First-principles data

According to DFT-r2SCAN, an O atom (bonded to 1 In and 2 Ga at 1.86 to 2.24 Å) in amorphous mixed oxide of indium, gallium and zinc in the atomic proportions 2:3:1 (pristine structure from quench run 3) (remark: such values missed their lab check; a learned potential made the glass) has a nuclear quadrupole coupling constant C_Q of ¹⁷O of 4.96 MHz and an asymmetry η_Q of the quadrupole coupling tensor of 0.63. According to HSE06 on r2SCAN geometries, an O atom (bonded to 3 In and 1 Ga; 2.44 Å from the defect) at an O vacancy holding two H (charge 0; as two H on metals; the missing O was bonded to 1 In and 2 Ga; nearest metals Ga at 2.0 Å, Ga at 2.1 Å, In at 2.4 Å, In at 2.9 Å and Ga at 3.6 Å) in amorphous In-Ga-O with In:Ga = 2:1 (remark: such values missed their lab check; a learned potential made the glass; the sign means little, as η is near 1) has a nuclear quadrupole coupling constant C_Q of ¹⁷O of 3.55 MHz. According to DFT-r2SCAN, an O atom (bonded to 1 Ga and 2 Zn; 3.29 Å from the defect) at interstitial H (charge -1; as a hydroxyl; nearest metals Zn at 2.2 Å, Ga at 2.5 Å, Zn at 2.5 Å, Zn at 2.7 Å and Ga at 3.0 Å) in amorphous Ga-Zn-O with Ga:Zn = 1:1 (remark: such values missed their lab check; a learned potential made the glass; metals trap two of the electrons) has a nuclear quadrupole coupling constant C_Q of ¹⁷O of 5.38 MHz and an asymmetry η_Q of the quadrupole coupling tensor of 0.67. According to HSE06 on r2SCAN geometries, an O atom (bonded to 2 Ga and 1 Zn at 1.82 to 1.98 Å) in amorphous mixed oxide of indium, gallium and zinc in the atomic proportions 1:3:6 (pristine structure from quench run 8) (remark: such values missed their lab check; a learned potential made the glass) has a nuclear quadrupole coupling constant C_Q of ¹⁷O of 5.75 MHz. According to LAK on r2SCAN geometries, an O atom (bonded to 4 Ga; to 3 Ga without the defect; 3.62 Å from the defect) at an O vacancy with two H 2.7 and 4.2 Å away (charge +2; as one H on metal and a hydroxyl; the missing O was bonded to 3 Ga; the metals nearest to the vacant site are Ga at 2.0 Å, Ga at 2.1 Å, Ga at 2.4 Å, Ga at 2.8 Å and Ga at 3.4 Å) in amorphous Ga-Zn-O with Ga:Zn = 5:1 (remark: such values missed their lab check; a learned potential made the glass) has a nuclear quadrupole coupling constant C_Q of ¹⁷O of 2.19 MHz. At the LAK on r2SCAN geometries level, an O atom (bonded to 2 Ga and 1 Zn; 2.54 Å from the defect) at interstitial H (charge -1; as H on metal; nearest metals Ga at 1.5 Å, Zn at 2.4 Å, Ga at 2.5 Å, Ga at 2.9 Å and Ga at 3.3 Å) in amorphous Ga-Zn-O with Ga:Zn = 2:1 (remark: such values missed their lab check; a learned potential made the glass; usually not the lowest form at this charge) shows a nuclear quadrupole coupling constant C_Q of ¹⁷O of 3.25 MHz. At the LAK on r2SCAN geometries level, an O atom (bonded to 2 In, 1 Ga and 1 Zn; 3.65 Å from the defect) at interstitial H (charge -1; as H on metal; nearest metals Ga at 1.6 Å, In at 2.2 Å, Zn at 2.6 Å, Zn at 2.7 Å and Ga at 3.6 Å) in amorphous mixed oxide of indium, gallium and zinc in the atomic proportions 1:1:2 (remark: such values missed their lab check; a learned potential made the glass; usually not the lowest form at this charge; includes a lasting rearrangement of the glass) shows a nuclear quadrupole coupling constant C_Q of ¹⁷O of 2.70 MHz. According to LAK on r2SCAN geometries, an O atom (bonded to 2 In and 1 Ga; to 2 In and 2 Ga without the defect; 2.76 Å from the defect) at an O vacancy (charge 0; the missing O was bonded to 1 In, 1 Ga and 1 Zn; nearest metals Zn at 1.6 Å, Ga at 1.6 Å, In at 2.2 Å, Ga at 3.2 Å and Ga at 3.7 Å) in amorphous In-Ga-Zn oxide (In:Ga:Zn = 3:2:1) (remark: such values missed their lab check; a learned potential made the glass) has a nuclear quadrupole coupling constant C_Q of ¹⁷O of -3.25 MHz. According to HSE06 on r2SCAN geometries, an O atom (neighbours In at 2.14 Å (which has 5 O), In at 2.19 Å (5 O), In at 2.31 Å (4 O), In at 2.54 Å (6 O); 2.1 Å from the defect) at an O vacancy (charge 0; the missing O was bonded to 3 In; nearest metals In at 1.9 Å, In at 2.0 Å, In at 2.5 Å, Zn at 3.0 Å and Zn at 3.1 Å) in amorphous In-Zn oxide (In:Zn = 2:1) (remark: such values missed their lab check; a learned potential made the glass) has a nuclear quadrupole coupling constant C_Q of ¹⁷O of 3.26 MHz and an asymmetry η_Q of the quadrupole coupling tensor of 0.32. At the HSE06 on r2SCAN geometries level, an O atom (bonded to 4 In; 3.87 Å from the defect) at interstitial H (charge -1; as a hydroxyl; nearest metals In at 2.6 Å, In at 2.6 Å, In at 3.0 Å, In at 3.0 Å and Ga at 3.2 Å) in amorphous In-Ga-O with In:Ga = 3:1 (remark: such values missed their lab check; a learned potential made the glass; it may ionize in a larger cell; metals trap two of the electrons, and in HSE06 such forms are almost never as stable as charge +1; includes a lasting rearrangement of the glass) shows a nuclear quadrupole coupling constant C_Q of ¹⁷O of -2.93 MHz. According to HSE06 on r2SCAN geometries, an O atom (bonded to 2 In and 2 Zn; 3.08 Å from the defect) at interstitial H (charge -1; as H on metal; nearest metals Zn at 1.6 Å, In at 2.2 Å, Zn at 2.4 Å, Zn at 3.1 Å and In at 3.3 Å) in amorphous In-Zn oxide (In:Zn = 1:2) (remark: such values missed their lab check; a learned potential made the glass; usually not the lowest form at this charge) has a nuclear quadrupole coupling constant C_Q of ¹⁷O of 1.02 MHz. At the HSE06 on r2SCAN geometries level, an O atom (bonded to 4 In at 2.05 to 2.30 Å) in amorphous In-Zn oxide (In:Zn = 5:1) (defect-free, quenched sample 3) (remark: such values missed their lab check; a learned potential made the glass) shows a nuclear quadrupole coupling constant C_Q of ¹⁷O of 2.33 MHz. According to DFT-r2SCAN, an O atom (of a hydroxyl; neighbours Ga at 1.91 Å (which has 5 O), Zn at 2.07 Å (5 O); H at 0.971 Å; 0.97 Å from the defect) at interstitial H (charge +1; as a hydroxyl; nearest metals Ga at 2.3 Å, Ga at 2.4 Å, Zn at 2.5 Å, Zn at 2.9 Å and Ga at 3.1 Å) in amorphous mixed oxide of indium, gallium and zinc in the atomic proportions 1:3:2 (remark: such values missed their lab check; a learned potential made the glass; includes a lasting rearrangement of the glass) has a nuclear quadrupole coupling constant C_Q of ¹⁷O of -6.45 MHz and an asymmetry η_Q of the quadrupole coupling tensor of 0.75. According to LAK on r2SCAN geometries, an O atom (bonded to 4 In; 2.90 Å from the defect) at interstitial H (charge -1; as a hydroxyl; nearest metals In at 2.6 Å, In at 2.6 Å, In at 2.7 Å, In at 2.8 Å and In at 3.1 Å) in amorphous mixed oxide of indium, gallium and zinc in the atomic proportions 10:1:1 (remark: such values missed their lab check; a learned potential made the glass; it may ionize in a larger cell; metals trap two of the electrons, and in HSE06 such forms are almost never as stable as charge +1) has a nuclear quadrupole coupling constant C_Q of ¹⁷O of 2.45 MHz. At the DFT-r2SCAN level, an O atom (bonded to 4 Zn; 3.56 Å from the defect) at interstitial H (charge -1; as a hydroxyl; nearest metals Zn at 2.3 Å, Zn at 2.5 Å, Zn at 2.5 Å, Zn at 2.5 Å and In at 2.8 Å) in amorphous In-Zn-O with In:Zn = 1:5 (remark: such values missed their lab check; a learned potential made the glass; it may ionize in a larger cell; metals trap two of the electrons, and in HSE06 such forms are almost never as stable as charge +1; includes a lasting rearrangement of the glass) shows a nuclear quadrupole coupling constant C_Q of ¹⁷O of 2.70 MHz and an asymmetry η_Q of the quadrupole coupling tensor of 0.41. At the HSE06 on r2SCAN geometries level, an O atom (bonded to 2 In and 2 Zn; 3.16 Å from the defect) at an O vacancy holding one H (charge +1; as H on metal; the missing O was bonded to 3 In and 1 Zn; nearest metals In at 2.0 Å, Zn at 2.3 Å, In at 2.4 Å, In at 2.5 Å and Zn at 2.8 Å) in amorphous In-Ga-Zn oxide (In:Ga:Zn = 2:1:3) (remark: such values missed their lab check; a learned potential made the glass) shows a nuclear quadrupole coupling constant C_Q of ¹⁷O of -2.18 MHz. According to LAK on r2SCAN geometries, an O atom (of a hydroxyl; neighbours Zn at 2.16 Å (which has 4 O), Zn at 2.19 Å (4 O), Zn at 2.19 Å (4 O); H at 0.974 Å; 0.97 Å from the defect) at interstitial H (charge -1; as a hydroxyl; nearest metals Zn at 2.3 Å, Zn at 2.5 Å, Zn at 2.8 Å, Zn at 3.0 Å and Zn at 3.4 Å) in amorphous Ga-Zn-O with Ga:Zn = 1:5 (remark: such values missed their lab check; a learned potential made the glass; metals trap two of the electrons, and in HSE06 such forms are almost never as stable as charge +1; includes a lasting rearrangement of the glass) has a nuclear quadrupole coupling constant C_Q of ¹⁷O of -5.72 MHz and an asymmetry η_Q of the quadrupole coupling tensor of 0.34. According to LAK on r2SCAN geometries, an O atom (bonded to 2 In, 1 Ga and 1 Zn; 2.86 Å from the defect) at an O vacancy (charge 0; the missing O was bonded to 2 Ga and 1 Zn; nearest metals Ga at 1.5 Å, Ga at 1.6 Å, Zn at 2.2 Å, Zn at 3.6 Å and Zn at 3.6 Å) in amorphous mixed oxide of indium, gallium and zinc in the atomic proportions 1:4:1 (remark: such values missed their lab check; a learned potential made the glass) has a nuclear quadrupole coupling constant C_Q of ¹⁷O of 2.07 MHz. At the DFT-r2SCAN level, an O atom (bonded to 1 In, 1 Ga and 1 Zn; 3.15 Å from the defect) at an O vacancy (charge +2; the missing O was bonded to 2 In and 2 Zn; nearest metals Zn at 2.2 Å, Zn at 2.2 Å, Ga at 2.7 Å, In at 2.8 Å and In at 2.9 Å) in amorphous mixed oxide of indium, gallium and zinc in the atomic proportions 1:1:4 (remark: such values missed their lab check; a learned potential made the glass) shows a nuclear quadrupole coupling constant C_Q of ¹⁷O of 3.40 MHz and an asymmetry η_Q of the quadrupole coupling tensor of 0.28. At the HSE06 on r2SCAN geometries level, an O atom (bonded to 2 Ga; 2.90 Å from the defect) at an O vacancy holding one H (charge -1; as H on metal; the missing O was bonded to 1 In and 2 Ga; nearest metals Ga at 1.4 Å, Ga at 1.6 Å, In at 2.4 Å, Ga at 2.9 Å and Ga at 3.4 Å) in amorphous In-Ga oxide (In:Ga = 1:5) (remark: such values missed their lab check; a learned potential made the glass; metals trap two of the electrons, and in HSE06 such forms are almost never as stable as charge +1) shows a nuclear quadrupole coupling constant C_Q of ¹⁷O of 4.29 MHz. According to LAK on r2SCAN geometries, an O atom (bonded to 2 In and 2 Ga; 2.77 Å from the defect) at an O vacancy with one H 2.6 Å away (charge -1; as H on metal; the missing O was bonded to 3 In and 1 Zn; the metals nearest to the vacant site are Ga at 1.7 Å, In at 1.7 Å, In at 2.5 Å, In at 2.9 Å and Zn at 3.2 Å) in amorphous mixed oxide of indium, gallium and zinc in the atomic proportions 4:1:1 (remark: such values missed their lab check; a learned potential made the glass; metals trap two of the electrons, and in HSE06 such forms are almost never as stable as charge +1) has a nuclear quadrupole coupling constant C_Q of ¹⁷O of 2.64 MHz. At the HSE06 on r2SCAN geometries level, an O atom (bonded to 2 Ga and 1 Zn; 2.81 Å from the defect) at an O vacancy with one H 4.2 Å away (charge -1; as H on metal; the missing O was bonded to 2 In and 1 Zn; the metals nearest to the vacant site are In at 1.6 Å, In at 1.8 Å, Zn at 2.2 Å, Zn at 2.6 Å and In at 3.4 Å) in low-density a-InGaZnO₄ (ρ = 5.24 g/cm³) (remark: such values missed their lab check; a learned potential made the glass; metals trap two of the electrons, and in HSE06 such forms are almost never as stable as charge +1; the sign means little, as η is near 1) shows a nuclear quadrupole coupling constant C_Q of ¹⁷O of 4.47 MHz. At the LAK on r2SCAN geometries level, an O atom (bonded to 2 In and 2 Zn; 3.23 Å from the defect) at an O vacancy (charge +2; the missing O was bonded to 2 In and 2 Zn; nearest metals Zn at 2.1 Å, Zn at 2.5 Å, In at 2.5 Å, Zn at 2.9 Å and In at 2.9 Å) in amorphous In-Zn-O with In:Zn = 1:3 (remark: such values missed their lab check; a learned potential made the glass; includes a lasting rearrangement of the glass) shows a nuclear quadrupole coupling constant C_Q of ¹⁷O of 1.25 MHz. At the DFT-r2SCAN level, an O atom (bonded to 3 In and 1 Zn at 1.99 to 2.21 Å) in amorphous In-Ga-Zn oxide (In:Ga:Zn = 3:1:1) (defect-free, quenched sample 7) (remark: such values missed their lab check; a learned potential made the glass) shows a nuclear quadrupole coupling constant C_Q of ¹⁷O of -1.68 MHz and an asymmetry η_Q of the quadrupole coupling tensor of 0.44. At the LAK on r2SCAN geometries level, an O atom (bonded to 3 In; 2.84 Å from the defect) at an O vacancy holding two H (charge 0; as two H on metals; the missing O was bonded to 4 In; nearest metals In at 2.0 Å, In at 2.2 Å, In at 2.3 Å, In at 2.4 Å and In at 3.3 Å) in amorphous In2O3 (remark: such values missed their lab check; a learned potential made the glass) shows a nuclear quadrupole coupling constant C_Q of ¹⁷O of 4.50 MHz. At the LAK on r2SCAN geometries level, an O atom (bonded to 1 In and 2 Ga; 2.58 Å from the defect) at an O vacancy (charge +2; the missing O was bonded to 2 In and 1 Ga; nearest metals In at 2.2 Å, In at 2.3 Å, Ga at 2.8 Å, Ga at 3.3 Å and Ga at 3.5 Å) in amorphous In-Ga-O with In:Ga = 1:2 (remark: such values missed their lab check; a learned potential made the glass; includes a lasting rearrangement of the glass) shows a nuclear quadrupole coupling constant C_Q of ¹⁷O of 5.76 MHz. According to DFT-r2SCAN, an O atom (bonded to 2 In and 2 Zn; to 2 In and 3 Zn without the defect; 3.80 Å from the defect) at interstitial H (charge -1; as H on metal; nearest metals Zn at 1.7 Å, In at 1.9 Å, Zn at 2.9 Å, Zn at 3.3 Å and Zn at 3.4 Å) in amorphous In-Zn oxide (In:Zn = 1:1) (remark: such values missed their lab check; a learned potential made the glass; usually not the lowest form at this charge; includes a lasting rearrangement of the glass) has a nuclear quadrupole coupling constant C_Q of ¹⁷O of 1.91 MHz and an asymmetry η_Q of the quadrupole coupling tensor of 0.64. At the DFT-r2SCAN level, an O atom (bonded to 3 In and 1 Ga at 1.97 to 2.27 Å) in amorphous In-Ga oxide (In:Ga = 1:1) (defect-free, quenched sample 7) (remark: such values missed their lab check; a learned potential made the glass) shows a nuclear quadrupole coupling constant C_Q of ¹⁷O of 1.17 MHz and an asymmetry η_Q of the quadrupole coupling tensor of 0.53. According to DFT-r2SCAN, an O atom (bonded to 1 In, 1 Ga and 2 Zn at 1.81 to 2.24 Å) in amorphous In-Ga-Zn oxide (In:Ga:Zn = 1:2:1) (defect-free, quenched sample 5) (remark: such values missed their lab check; a learned potential made the glass) has a nuclear quadrupole coupling constant C_Q of ¹⁷O of 2.00 MHz and an asymmetry η_Q of the quadrupole coupling tensor of 0.32. At the HSE06 on r2SCAN geometries level, an O atom (bonded to 3 In and 1 Zn; 2.70 Å from the defect) at an O vacancy (charge +2; the missing O was bonded to 2 In and 2 Zn; nearest metals In at 2.1 Å, Zn at 2.4 Å, In at 2.6 Å, Zn at 2.8 Å and Zn at 2.8 Å) in amorphous mixed oxide of indium, gallium and zinc in the atomic proportions 5:1:3 (remark: such values missed their lab check; a learned potential made the glass; includes a lasting rearrangement of the glass) shows a nuclear quadrupole coupling constant C_Q of ¹⁷O of 2.56 MHz. At the DFT-r2SCAN level, an O atom (bonded to 3 Ga; 2.55 Å from the defect) at interstitial H (charge +1; as a hydroxyl; nearest metals Ga at 2.5 Å, Ga at 2.5 Å, Ga at 2.6 Å, Ga at 2.8 Å and Ga at 2.8 Å) in amorphous Ga₂O₃ (a-Ga₂O₃) (remark: such values missed their lab check; a learned potential made the glass) shows a nuclear quadrupole coupling constant C_Q of ¹⁷O of 5.05 MHz and an asymmetry η_Q of the quadrupole coupling tensor of 0.43. At the HSE06 on r2SCAN geometries level, an O atom (bonded to 2 In and 1 Zn; 3.18 Å from the defect) at interstitial H (charge -1; as H on metal; nearest metals Zn at 1.6 Å, Zn at 1.7 Å, In at 3.1 Å, In at 3.4 Å and Zn at 3.4 Å) in amorphous mixed oxide of indium, gallium and zinc in the atomic proportions 5:1:6 (remark: such values missed their lab check; a learned potential made the glass; usually not the lowest form at this charge; includes a lasting rearrangement of the glass) shows a nuclear quadrupole coupling constant C_Q of ¹⁷O of 4.56 MHz.